Simulation summary

Calculations on Zr4CN [I41md] with optB88-vdW yield a mean density of states in a window of roughly ±0.4 eV centred on EF of 0.626 states/eV per atom. Calculations on the (112̄0) surface of Bi₂NiPt [No. 164] (8.5 Å film) with DFT-HSE06 yield a work function of 4.40 eV. Calculations on Ga_Si (site 2 of 2) in LaPt₄Si₄Th [No. 12] (1 in 12) with DFT-HSE06 (remark: doubtful: it includes the strain energy of another functional's geometry) yield a substitution energy of 0.11 eV. Calculations on neutral V_Al (site 3 of 4) in Al₂As₂InP [No. 156] (48-atom cell) with DFT-PBEsol yield a maximum spin magnetic moment on a single atom of 0.268 μB. Calculations on AuSn2Sb [R-3m] with r²SCAN+SOC yield a computed band gap Eg of 0.00 eV. Calculations on Al_Cd (next to 4 S) in Cd₃Pb₃S₄Se₂ [No. 8] (1 in 9) with vdW-DF-cx (remark: doubtful: it includes the strain energy of another functional's geometry) yield a substitution energy of -0.61 eV. With RS-DDH, we obtain for CsNaO₃Ti [No. 63] a computed widest DOS gap near the Fermi level EF of 6.384 eV and a computed HOMO-LUMO gap of 6.384 eV. Calculations on Cl₆In₂LaTl [No. 146] with DFT-HSE06 yield a median energy of optical excitations of 7.485 eV. Calculations on a nanosheet of mercuric selenide (HgSe) [No. 62] (2 layers) with HSE06+D3 yield a valence band maximum below the vacuum level of 5.56 eV. Measurements on HgSe (F-43m) find an ionisation energy of 5.8 eV (photoelectric threshold). Calculations on Ca₂Cu₂Mg [No. 164] with DFT-PBEsol yield a mean density of states in a window of roughly ±0.4 eV centred on EF of 0.679 states/eV per atom. With SevenNet-l3i5 (machine-learned potential), we obtain for CaLaZn [No. 107] an E_f of -0.20 eV per atom. With DFT-r2SCAN, we obtain for a neutral S vacancy (site 1 of 4) in Cd5ZnS4Te2 [P3m1] (36-atom cell) a computed widest DOS gap near the Fermi level EF of 0.465 eV and a computed HOMO-LUMO gap of 0.465 eV. Calculations on the (112̄0) surface of BaGeNi₂ [No. 166] (8.2 Å film) with vdW-DF (remark: doubtful) yield a mean density of states in a window of roughly ±0.2 eV centred on EF of 0.829 states/eV per atom. With DFT-HSE06, we obtain for the (010) surface of Co₅MoTi₆ [No. 65] (6.3 Å film) (remark: doubtful) a mean density of states in a window of roughly ±0.2 eV centred on EF of 0.401 states/eV per atom. Calculations on the (112̄0) surface of Ba₂CuP₂Pd [No. 187] (8.3 Å film) with DFT (LDA) (remark: doubtful: it includes the strain energy of another functional's geometry) yield an E_surf of 0.94 J/m². With r²SCAN+rVV10, we obtain for AgCr₄Te₈Zn [No. 216] (remark: doubtful: it includes the strain energy of another functional's geometry) an E_f of -0.42 eV per atom.